Task: estimate the HSE06 on r2SCAN geometries result for an O atom (bonded to 2 Ga and 1 Zn; 3.72 Å from the defect) at an O vacancy holding two H (charge +2; as one H on metal and a hydroxyl; the missing O was bonded to 2 In and 1 Zn; nearest metals In at 2.1 Å, In at 2.1 Å, Zn at 2.6 Å, Zn at 3.6 Å and Zn at 3.6 Å) in underdense amorphous InGaZnO4 of density 5.53 g/cm³ (remark: such values missed their lab check; a learned potential made the glass).
Answer: C_Q(¹⁷O) 5.48 MHz